| Formula | Symmetry | Case | Theory | Remark | Result |
|---|---|---|---|---|---|
| Mg3CTe | Pm-3m | (001) biaxial strain, ε = +2.4% | PBEsol | doubtful | ⟨ε_∞⟩ 12.37 |
| Hf4C3N | R-3m | (11-20) biaxial strain, ε = -1.2% | PBEsol | - | V/N 11.8 Å3/atom |
| MgHg2N2 | P-3m1 | - | PBE | - | electronic density of states near the Fermi level (within about 0.2 eV) 0.463 states/eV per atom |
| Cd4S2SeTe | Pm | at 1.5 GPa | PBEsol | - | V/N 27.1 Å3/atom |
| Cr3Nb3Si2 | R32 | - | r2SCAN | doubtful: it includes the strain energy of another functional's geometry | ΔH_f -0.16 eV/atom |
| BeSnP2 | I-42d | - | PBEsol | - | ΔH_f -0.23 eV/atom |
| SrTaNO2 | Pmc2_1 | - | PBE | doubtful: it includes the strain energy of another functional's geometry | ΔH_f -2.40 eV/atom |
| Mg2ZnO3 | P-3m1 | - | AM05+U | without LO-TO splitting | highest phonon wavenumber at q = 0 (without LO–TO splitting) 625 cm^-1 |
| YZr2Ni3Al3 | Ima2 | - | PBEsol | doubtful: it includes the strain energy of another functional's geometry | energy relative to the Amm2 ordering -13.75 meV per atom |
| Zn2AsBr | P3m1 | - | PBEsol | - | ΔH_f -0.34 eV/atom |
| VPtS2Se2 | C2/m | uniaxial [001] strain of +3%, laterally clamped | r2SCAN+rVV10 | - | electronic density of states near the Fermi level (within about 0.2 eV) 0.388 states/eV per atom; degree of spin polarisation around E_F 56.74 %; max. atomic spin moment m_s 1.470 μ_B |
| TiTa5C6 | P-3m1 | - | PBE | - | electronic density of states near the Fermi level (within about 0.4 eV) 0.314 states/eV per atom |